Computed values

With r2SCAN on r2SCAN+rVV10 geometries, we obtain for a C atom (in C10H10LaO3; bonded to H and 2 C; C-C 1.38 to 1.42 Å) of the adsorbed product of the step O-La(C5H5)2* + O3 → O-La(C5H5)(C5H5O3)* (earlier: LaCp3 binds at O-H and loses Cp as CpH) on SiO₂(101) (α-cristobalite, single SiOH: 4.9 nm⁻²) (coverage 0.61 per nm²) (remark: the product may have lower forms; less sure, as electrons probably drifted into a level that the hole pulls down) a Bader charge of C (with the core hole, counting its charge) of -1.20 e and an adsorbate's gain of Bader electrons with the core hole (which overstates the charge transfer) of 0.13.
Calculations on a C atom (bonded to O and 2 Co; one of 2 alike) of intact adsorbed Co2(CO)8 on pristine Cu(111) (coverage 1.14 per nm²) with r2SCAN on r2SCAN+rVV10 geometries (remark: at best metastable, as a reacted form is lower) yield a Bader charge of C (ground state) of 0.82 e, a Bader charge of C (with the core hole, counting its charge) of 0.14 e and an adsorbate's gain of Bader electrons with the core hole (which overstates the charge transfer) of 0.96.
Calculations on a C atom (in a molecule with no bond to the surface; bonded to 3 H and C; one of 2 alike) of intact adsorbed Hf(MeCp)2Me(OMe) on hydroxylated α-Al2O3(0001), with 15.3 bridging OH per nm² (coverage 0.73 per nm²) with r2SCAN on r2SCAN+rVV10 geometries yield a Bader charge of C (ground state) of 0.03 e, a Bader charge of C (with the core hole, counting its charge) of -1.12 e, an adsorbate's gain of Bader electrons with the core hole (which overstates the charge transfer) of 0.05 and a range of the initial-state C 1s shifts over the like atoms (highest less lowest) of 0.22 eV.
With r2SCAN on r2SCAN+rVV10 geometries, we obtain for a C atom (in C2H5Ga; bonded to 3 H and C) of the adsorbed product of the step O-H* + O-GaEt2* → (O)2GaEt* + C2H6 (earlier: GaEt3 binds at O-H and loses Et as C2H6) on a-InGaZnO₄ with OH coverage of 6.9 nm⁻² (coverage 0.86 per nm²) (remark: one small patch, and a learned potential made the glass; the surface is metastable, as it has a lower form; the product may have lower forms) a Bader charge of C (ground state) of 0.01 e, a Bader charge of C (with the core hole, counting its charge) of -1.08 e and an adsorbate's gain of Bader electrons with the core hole (which overstates the charge transfer) of 0.15.
With r2SCAN on r2SCAN+rVV10 geometries, we obtain for a C atom (bonded to 3 H and N; one of 8 alike) of intact adsorbed Ti(NMe2)4 on pristine GaN (10-10) facet (coverage 1.01 per nm²) (remark: partly dissociated, with a bond stretched by over 18%) a Bader charge of C (ground state) of 0.32 e, a Bader charge of C (with the core hole, counting its charge) of -0.79 e, an adsorbate's gain of Bader electrons with the core hole (which overstates the charge transfer) of 0.18 and a range of the initial-state C 1s shifts over the like atoms (highest less lowest) of 0.54 eV.
Calculations on C migration by the interstitial mechanism in NiSi (Pnma) (at the highest saddle for diffusion in three dimensions, C next to 3 Si and 3 Ni) with r²SCAN yield a Bader charge of C of -2.09 e and a Bader volume of C of 11.2 Å³.
Calculations on a C atom (in C4H10AlO; bonded to H, O and 2 C) of the adsorbed product of the step AlMe2(OiPr) → AlMe(OiPr)* + Me* on pristine TiN (100) facet (coverage 0.86 per nm²) with r2SCAN on r2SCAN+rVV10 geometries (remark: the program warned about the relaxation's electronic state; the product may have lower forms; the hole is probably overscreened in this small cell) yield a Bader charge of C (with the core hole, counting its charge) of -0.55 e and an adsorbate's gain of Bader electrons with the core hole (which overstates the charge transfer) of 0.49.
With r2SCAN on r2SCAN+rVV10 geometries, we obtain for a C atom (bonded to 2 H, C and Si) of intact adsorbed (3-aminopropyl)triethoxysilane on hydroxylated m-ZrO₂(-111) slab with 4.5 bridge-bonded OH per nm² of surface (coverage 0.75 per nm²) (remark: a bond of the surface opens) a Bader charge of C (ground state) of -0.69 e, a Bader charge of C (with the core hole, counting its charge) of -1.39 e and an adsorbate's gain of Bader electrons with the core hole (which overstates the charge transfer) of 0.10.
Calculations on a C atom (bonded to 3 H and N; one of 6 alike) of intact adsorbed HfCp(NMe2)3 on clean Si-Co-Si trilayer-terminated CoSi₂(111) (coverage 0.91 per nm²) with r2SCAN on r2SCAN+rVV10 geometries (remark: partly dissociated, with a bond stretched by over 18%) yield a Bader charge of C (ground state) of 0.23 e and a range of the initial-state C 1s shifts over the like atoms (highest less lowest) of 0.34 eV.
With r2SCAN on r2SCAN+rVV10 geometries, we obtain for a C atom (bonded to H, 2 C and Hf, and to Rh of the surface) of intact adsorbed HfCp(NMe2)3 on pristine Rh(111) (coverage 1.01 per nm²) (remark: partly dissociated, with a bond stretched by over 18%) a Bader charge of C (ground state) of -0.22 e, a Bader charge of C (with the core hole, counting its charge) of -1.09 e and an adsorbate's gain of Bader electrons with the core hole (which overstates the charge transfer) of 0.93.
With r2SCAN on r2SCAN+rVV10 geometries, we obtain for a C atom (in C4F5; bonded to 2 C and F; C-C 1.33 to 1.40 Å, C-F 1.44 Å) of reacted hexafluorobutadiene (split into C4F5 (on Mg and O) and F (on Mg)) on bare MgO(100) (coverage 0.71 per nm²) (remark: other products may be lower) a Bader charge of C (ground state) of 0.65 e, a Bader charge of C (with the core hole, counting its charge) of -0.71 e and an adsorbate's gain of Bader electrons with the core hole (which overstates the charge transfer) of 0.21.
With r2SCAN on r2SCAN+rVV10 geometries, we obtain for a C atom (bonded to O, and to Ga of the surface) of intact adsorbed CO on pristine GaAs (110) facet (coverage 0.74 per nm²) a Bader charge of C (ground state) of 1.06 e.